At the HSEsol level, ordered ZnZr<sub>0.5</sub>Ti<sub>0.5</sub>N<sub>2</sub> (space group P3m1) shows a net magnetization of 0.00 μB/atom. At the r2SCANh level, CuMg30GaTi8N32 (space group P1) shows a net magnetization of 0.00 μB/atom. According to DFT-r2SCAN, CaLu<sub>4</sub>NaO<sub>8</sub>Rb (space group P2<sub>1</sub>/m) has a net magnetization of 0.00 μB/atom. According to r2SCAN+rVV10, Ag<sub>5</sub>Cs<sub>10</sub>MnTa<sub>4</sub>Te<sub>20</sub> (space group C2/c) has a net magnetization of 0.00 μB/atom. According to r2SCAN+rVV10, CdNa<sub>2</sub> (space group P6<sub>3</sub>/mmc) has a net magnetization of 0.00 μB/atom. According to r2SCAN+rVV10, Hf<sub>4</sub>N<sub>5</sub>Na (space group R-3m) has a net magnetization of 0.00 μB/atom. At the DFT-r2SCAN level, Mg<sub>26</sub>S<sub>27</sub>Zn (space group F-43m) shows a net magnetization of 0.00 μB/atom. At the HSEsol level, InO<sub>12</sub>Sn<sub>3</sub>Tl<sub>3</sub> (space group P-1) shows a net magnetization of 0.00 μB/atom. At the DFT-r2SCAN level, CLuPtY<sub>2</sub> (space group C2/m) (remark: the magnetic order is undecided) shows a net magnetization of 0.00 μB/atom. According to DFT-r2SCAN, Al<sub>17</sub>V<sub>5</sub> (space group I4/mmm) has a net magnetization of 0.00 μB/atom. At the r2SCAN+rVV10 level, La<sub>4</sub>Ni<sub>2</sub>Te<sub>8</sub>Th (space group I-4) shows a net magnetization of 0.00 μB/atom. According to r2SCAN+rVV10, GeIn<sub>4</sub>Te<sub>4</sub> (space group Pa-3) has a net magnetization of 0.00 μB/atom. According to DFT-r2SCAN, ordered Cd<sub>0.8</sub>Zn<sub>0.2</sub>S (space group R3m) has a net magnetization of 0.00 μB/atom. According to DFT-r2SCAN, S<sub>3</sub>ScY (space group Fddd) has a net magnetization of 0.00 μB/atom. According to DFT-r2SCAN, CoNi<sub>2</sub>Zn (space group P4/mmm) has a net magnetization of 0.00 μB/atom. According to DFT-r2SCAN, Pb<sub>2</sub>RhRu<sub>2</sub>Ti<sub>4</sub> (space group I4/mmm) has a net magnetization of 0.15 μB/atom. According to DFT-HSE06, Mg2HgI6 (space group P-1) has a net magnetization of 0.00 μB/atom. According to DFT-r2SCAN, Al<sub>2</sub>C<sub>3</sub>N<sub>6</sub> (space group C2/m) has a net magnetization of 0.00 μB/atom. At the r2SCAN+rVV10 level, cadmium metaarsenate (space group P-31m) shows a net magnetization of 0.00 μB/atom. According to DFT-r2SCAN, Cu<sub>2</sub>GdO<sub>4</sub> (space group C2/c) has a net magnetization of 0.00 μB/atom. According to DFT-r2SCAN, Hf<sub>3</sub>NiPt<sub>2</sub>Sn<sub>3</sub> (space group Imm2) has a net magnetization of 0.00 μB/atom. At the DFT-r2SCAN level, KInO2 (space group P63/mmc) shows a net magnetization of 0.00 μB/atom. At the DFT-r2SCAN level, C<sub>5</sub>NThZr<sub>5</sub> (space group P2<sub>1</sub>/m) shows a net magnetization of 0.00 μB/atom. According to DFT-r2SCAN, O<sub>3</sub>Zr<sub>4</sub> (space group R-3m) has a net magnetization of 0.00 μB/atom.